Computed values

When rhombohedral Cu$_2$NbBiO$_6$ (copper niobium bismuth oxide) in #148 is calculated with SevenNet-l3i5 (machine-learned potential), the Hill shear modulus is 32.05 GPa, the E$_{VRH}$ is 88.44 GPa, the single-crystal elastic constant C11 is 218.4 GPa, the single-crystal elastic constant C12 is 163.1 GPa, the single-crystal elastic constant C13 is 92.20 GPa and the single-crystal elastic constant C33 is 109.6 GPa. When SiS2-type BeCl$_2$ (biaxial ε$_∥$ = +1.2%, (001) plane) is calculated with PBEsol+D3, the directionally averaged hole effective mass (harmonic mean) is 3.189 m_0. We ran DFT (PBE) on SnSi3O8 in C2/m and found that its directionally averaged hole effective mass (harmonic mean) is 1.379 m_0. When hexagonal B$_2$NAs in #187 is calculated with rev-vdW-DF2 (remark: doubtful: the cell is unstable against strain in DFT), the single-crystal elastic constant C11 is 222.7 GPa, the single-crystal elastic constant C12 is 372.2 GPa, the single-crystal elastic constant C13 is 2.03 GPa, the single-crystal elastic constant C33 is 31.30 GPa and the single-crystal elastic constant C44 is 9.63 GPa. In experiments on BaO (phase not stated), the electron mass is 0.86 m_e (500 to 700 K, polaron, Hall mobility). We ran DFT (PBE) on tetragonal BaO (barium oxide) in #129 and found that its electron band mass is 0.76 m_0. We ran GFN1-xTB (tight binding) on WMo2VS8 in Imm2 (-1.2% biaxial strain in the (010) plane) (remark: doubtful: it relaxed to a cell whose proportions differ from the given one's by over 8%) and found that its volume is 16.6 Å³/atom. When trigonal Al$_2$SeS in #164 is calculated with DFT-LDA, the volume is 22.4 Å³/atom. We ran MACE-MPA-0 (machine-learned potential) on monoclinic PbGeO$_2$ in #8 (remark: doubtful: it includes the strain energy of another functional's geometry) and found that its formation energy per atom is -1.15 eV/atom.